DFT results

Task: estimate the r2SCAN result for AgAu10Ga2 (Fmmm).
Answer: interband ε_2 at 0.5 eV 91, interband ε_2 at 0.75 eV 69, interband ε_2 at 1 eV 39, interband ε_2 at 1.25 eV 23, interband ε_2 at 1.5 eV 20 and interband ε_2 at 2 eV 12

Q: What does r2SCAN give for Ir2Pt4W (C2/m)?
A: The stiffness coefficient c11 is 467 GPa, the stiffness coefficient c12 is 251 GPa, the stiffness coefficient c13 is 199 GPa, the stiffness coefficient c22 is 458 GPa, the stiffness coefficient c23 is 231 GPa and the stiffness coefficient c33 is 468 GPa.

Q: What does r2SCAN give for RaIr2As2 (I4/mmm)?
A: The heat of formation is -0.7 eV/atom.

Q: What does r2SCAN give for AsCrMn (F-43m) (remark: may be wrong, to judge by measurements)?
A: The site-averaged Cr spin moment (incl. induced contributions) is 3.53 μ_B and the site-averaged Mn spin moment (incl. induced contributions) is 3.46 μ_B.